HSE06 run on SrSiF6 (space group R-3, No. 148) (remark: doubtful: it relaxed to a cell whose proportions differ from the given one's by over 8%) finished: formation enthalpy = -3.7 eV/atom